Calculated properties

compound, space group, functional, remark, total magnetic moment per atom [μB/atom]
Eu2Pt2O7, Fd-3m, r2SCAN+rVV10, the magnetic order is undecided, 1.1
CsCaAs, P4/nmm, r²SCAN, -, 0.0
orthorhombic K3AgO2, "Ibam, orthorhombic", r²SCAN, -, 0.0
tetragonal ScMn4Be8, "I4/mmm, tetragonal", r²SCAN, -, 0.0
orthorhombic TiFeCo2Al2, "Imm2, orthorhombic", r²SCAN, the magnetic order is undecided, 0.0
rhombohedral Mn2TiWO6, "R3, rhombohedral", r²SCAN, -, 0.8
rhombohedral NaYb(CO3)2, "R-3, rhombohedral", r²SCAN, the magnetic order is undecided, 0.0
orthorhombic Li2CoF4, "Cmmm, orthorhombic", r2SCAN+rVV10, -, 0.0